First-principles data

PET-OMAD-S (machine-learned potential) run on BaYLiTe3 (Cmcm) (remark: without LO-TO splitting) finished: highest-frequency Γ mode without LO–TO splitting = 344 1/cm
PBEsol+DMFT run on MnAg3 (Pm-3m), same cell size and shape as MnPt3 finished: maximum long-time d-shell magnetic moment in the paramagnetic phase = 3.778 μ_B, largest unscreened (instantaneous) d-shell local moment = 3.846 μ_B
r²SCAN run on CoPtAs (F-43m) finished: net magnetization = 0.34 Bohr magnetons per atom
SCAN run on orthorhombic Ni4B3 finished: theoretical band gap = 0.00 eV
MACE-MPA-0 (machine-learned potential) run on Mn2Co3NiAu2N (Fmm2), -2.25% equibiaxial strain in (001) finished: E(ε) − E(0) = 9.529 meV atom⁻¹, avg. in-plane stress (+ = tension) = -5.735 GPa
GGA-PBEsol run on SrPtH4 (Immm) finished: softest optical mode frequency at q = 0 (negative if unstable) = 96.32 1/cm
DFT-LDA run on Y6Sc2CN (P4/mmm) finished: cell volume per atom = 22.8 Å^3/atom
GGA-PBEsol run on Mn8N (Fm-3m) (remark: doubtful) finished: compression modulus = 234 GPa